WPd₆Al [P4/mmm] was studied in r²SCAN, where its unscreened plasma energy of free electrons equals 3.19 eV, its least unscreened plasma energy over polarisations equals 2.59 eV, its lowest plasmon equals 21.39 eV, its sunlight absorbed by an opaque piece equals 38 %, its daylight through a 10 nm film equals 10 % and its width of hyperbolic range equals 0.00 eV.
ordered Hf₀.₅Ti₀.₅As [P6₃mc] was studied in r²SCAN, where its unscreened plasma energy of free electrons equals 2.63 eV, its least unscreened plasma energy over polarisations equals 2.01 eV, its lowest plasmon equals 19.32 eV, its sunlight absorbed by an opaque piece equals 47 %, its daylight through a 10 nm film equals 31 % and its width of hyperbolic range equals 0.00 eV.
Within r²SCAN, Ti₂Pt₂In [P4₂/mnm] is found to have a unscreened plasma energy of free electrons of 3.08 eV, a least unscreened plasma energy over polarisations of 2.30 eV, a lowest plasmon of 11.97 eV, a plasmonic quality −ε1/ε2 at 633 nm of 0.11, a sunlight absorbed by an opaque piece of 40 % and a daylight through a 10 nm film of 19 %.
Ga₅Al [Cmmm] was studied in r²SCAN, where its unscreened plasma energy of free electrons equals 11.82 eV, its least unscreened plasma energy over polarisations equals 11.23 eV, its lowest plasmon equals 13.97 eV, its plasmonic quality −ε1/ε2 at 633 nm equals 3.5, its sunlight absorbed by an opaque piece equals 7 % and its daylight through a 10 nm film equals 8 %.
NbRh₅Pt₆ [Immm] was studied in r²SCAN, where its unscreened plasma energy of free electrons equals 4.29 eV, its least unscreened plasma energy over polarisations equals 3.97 eV, its plasmonic quality −ε1/ε2 at 633 nm equals 0.52, its sunlight absorbed by an opaque piece equals 24 %, its daylight through a 10 nm film equals 11 % and its width of hyperbolic range equals 0.00 eV.
LiPdF₆ [R3̄] was studied in r²SCAN, where its unscreened plasma energy of free electrons equals 1.31 eV, its least unscreened plasma energy over polarisations equals 1.21 eV, its lowest plasmon equals 0.87 eV, its width of clear window above plasmon equals 0.28 eV, its sunlight absorbed by an opaque piece equals 84 % and its daylight through a 10 nm film equals 91 %.
Within r²SCAN+rVV10, Ba₂InBi₂ [P4/mbm] is found to have a unscreened plasma energy of free electrons of 2.51 eV, a least unscreened plasma energy over polarisations of 1.91 eV, a lowest plasmon of 10.74 eV, a sunlight absorbed by an opaque piece of 55 %, a daylight through a 10 nm film of 30 % and a width of hyperbolic range of 0.00 eV.
Within r²SCAN, ScCu3 [Pm-3n] is found to have a unscreened plasma energy of free electrons of 2.47 eV, a lowest plasmon of 12.40 eV, an interband onset of 0.80 eV, a sunlight absorbed by an opaque piece of 44 %, a daylight through a 10 nm film of 15 % and a mean interband ε2 from 800 to 2500 nm of 10.
La2PdIn2 [C2/m] was studied in r²SCAN, where its unscreened plasma energy of free electrons equals 2.77 eV, its least unscreened plasma energy over polarisations equals 1.66 eV, its lowest plasmon equals 11.34 eV, its plasmonic quality −ε1/ε2 at 633 nm equals 0.14, its sunlight absorbed by an opaque piece equals 45 % and its daylight through a 10 nm film equals 31 %.
Within r²SCAN, Pd9CuIn2 [P4/mmm] is found to have a unscreened plasma energy of free electrons of 4.00 eV, a least unscreened plasma energy over polarisations of 3.76 eV, a plasmonic quality −ε1/ε2 at 633 nm of 0.51, a sunlight absorbed by an opaque piece of 32 %, a daylight through a 10 nm film of 26 % and a width of hyperbolic range of 0.00 eV.
Zr₅Al₂C₃ [R3̄m] was studied in r²SCAN, where its unscreened plasma energy of free electrons equals 3.55 eV, its least unscreened plasma energy over polarisations equals 1.54 eV, its lowest plasmon equals 16.77 eV, its sunlight absorbed by an opaque piece equals 50 %, its daylight through a 10 nm film equals 31 % and its width of hyperbolic range equals 0.00 eV.
Within r²SCAN, ordered Ta₀.₅Nb₀.₅ [Cmmm] is found to have a unscreened plasma energy of free electrons of 8.67 eV, a least unscreened plasma energy over polarisations of 8.56 eV, a lowest plasmon of 10.06 eV, a plasmonic quality −ε1/ε2 at 633 nm of 0.24, a sunlight absorbed by an opaque piece of 32 % and a daylight through a 10 nm film of 33 %.
Within r²SCAN, La₂Ir₂In [C2/c] is found to have a unscreened plasma energy of free electrons of 2.32 eV, a least unscreened plasma energy over polarisations of 2.14 eV, a lowest plasmon of 12.07 eV, a sunlight absorbed by an opaque piece of 46 %, a daylight through a 10 nm film of 26 % and a width of hyperbolic range of 0.00 eV.
Ba₂PdAg₃In₄ [P4̄m2] was studied in r²SCAN, where its unscreened plasma energy of free electrons equals 4.50 eV, its least unscreened plasma energy over polarisations equals 3.59 eV, its lowest plasmon equals 9.47 eV, its plasmonic quality −ε1/ε2 at 633 nm equals 1.0, its sunlight absorbed by an opaque piece equals 32 % and its daylight through a 10 nm film equals 40 %.
Within r²SCAN, Y2PtAg [Fm-3m] is found to have a unscreened plasma energy of free electrons of 5.22 eV, a lowest plasmon of 11.34 eV, a plasmonic quality −ε1/ε2 at 633 nm of 1.1, a sunlight absorbed by an opaque piece of 38 %, a daylight through a 10 nm film of 62 % and a mean interband ε2 from 800 to 2500 nm of 29.
CaNiIrGe₂ [I4̄m2] was studied in r²SCAN, where its unscreened plasma energy of free electrons equals 4.46 eV, its least unscreened plasma energy over polarisations equals 4.32 eV, its lowest plasmon equals 16.45 eV, its plasmonic quality −ε1/ε2 at 633 nm equals 0.22, its sunlight absorbed by an opaque piece equals 45 % and its daylight through a 10 nm film equals 40 %.